Simulation summary

Task: estimate the HSE result for the Ti-Zr pair (Ti<sub>Hf</sub>–Zr<sub>Hf</sub>) in HfO<sub>2</sub> (Pca2<sub>1</sub>) (charge -1, spin 1/2, about C1 symmetry, nucleus: Ti with 7 O at 2.03 to 2.39 Å, part of the defect and with the most spin) (remark: transition-metal guests' couplings missed their lab check; much of the isotropic part may be the PAW potential's error; the electron may be partly the host's own; the orbital term is left out, and may be large).
Answer: principal ⁴⁷Ti hyperfine value (smallest in size) 20.3 MHz, principal ⁴⁷Ti hyperfine value (middle in size) 32.6 MHz, principal ⁴⁷Ti hyperfine value (largest in size) 80.0 MHz and core-polarization part of the isotropic ⁴⁷Ti hyperfine coupling 62.0 MHz

Q: What does HSE give for a Tc-on-Ti substitution (Tc<sub>Ti</sub>) in rutile TiO<sub>2</sub> (charge -1, spin 1, about D2h symmetry, nucleus: Ti with 6 O at 1.93 to 1.99 Å, 3.58 Å from the atom with the most spin, mean of 4 alike) (remark: hardly checked against measurements for such a metal; much of the isotropic part may be the PAW potential's error; the orbital term is left out, and may be large)?
A: The principal ⁴⁷Ti hyperfine value (smallest in size) is -0.01 MHz, the principal ⁴⁷Ti hyperfine value (middle in size) is -0.34 MHz, the principal ⁴⁷Ti hyperfine value (largest in size) is -0.96 MHz and the core-polarization part of the isotropic ⁴⁷Ti hyperfine coupling is 0.58 MHz.

Task: estimate the HSE result for the Ca-Ti pair (Ca<sub>Zr</sub>–Ti<sub>Zr</sub>) in m-ZrO<sub>2</sub> (charge -1, spin 1/2, about C1 symmetry, nucleus: Ti with 6 O at 1.84 to 2.15 Å, part of the defect, 2.83 Å from the atom with the most spin) (remark: transition-metal guests' couplings missed their lab check; this charge is never the stable one).
Answer: principal ⁴⁷Ti hyperfine value (smallest in size) 1.92 MHz, principal ⁴⁷Ti hyperfine value (middle in size) 2.15 MHz, principal ⁴⁷Ti hyperfine value (largest in size) 2.33 MHz and core-polarization part of the isotropic ⁴⁷Ti hyperfine coupling -1.22 MHz